interstitial H near the interface of SiO2 on Si0.75Ge0.25(001) strained to Si, 2.0 Å into the amorphous SiO2 from interface 2, bonded to 1 O at charge +1, bonded to 1 H at charge -1 by HISS (remark: one site in one model; the defect moves or rebonds away from this site; its depth differs with its charge; the same calculation in HSE06 missed its lab check) → +1/-1 trap level above the Si₀.₇₅Ge₀.₂₅ valence band edge 0.85 eV
Si vacancy with added 2 H near the interface of HfO2/SiO2 on Si0.75Ge0.25(001) strained to Si, 3.1 Å into the Si0.75Ge0.25 from interface 1, the upper (001) face of Si0.75Ge0.25 against SiO2 by TASK (remark: one site in one model; one charge is only metastable; the same calculation in HSE06 missed its lab check) → -1/-2 trap level above the Si₀.₇₅Ge₀.₂₅ valence band edge 1.26 eV
Si vacancy close to the interface of a Si₀.₇₅Ge₀.₂₅ epilayer pseudomorphically strained to Si(001), 3.4 Å into the Si from interface 1, at a site bonded to 4 Si by DFT-HSE06 (remark: one site in one model; one charge is only metastable; a nearby site is lower; a lower state of another sort isn't counted; this method missed its lab check) → +1/0 trap level above the Si₀.₇₅Ge₀.₂₅ valence band edge -0.10 eV, (+1/0) charge transition level below the CBM of Si₀.₇₅Ge₀.₂₅ 1.02 eV, thermodynamic charge-state transition energy (+1/0) from the top of the silicon valence band 0.16 eV, (+1/0) charge transition level below the CBM of Si 0.97 eV